When Cs2YF5 (#123) is calculated with r2SCAN, the average Cs Bader charge is 0.93 e, the average Y Bader charge is 2.35 e and the average F Bader charge is -0.84 e.
When YRhAl5 (#123) is calculated with r2SCAN, the NN Rh–Al separation is 2.52 Å, the Al–Al nearest-neighbor distance is 2.68 Å and the NN Y–Al separation is 3.00 Å.